Calculated properties

trigonal TaWSe3Te (P3m1), neutral Te-on-W antisite defect (next to 6 Se), 36-atom host supercell, chemical potentials taken from the elemental phases by HSE06 hybrid DFT (remark: doubtful: it includes the strain energy of another functional's geometry) → formation energy 4.00 eV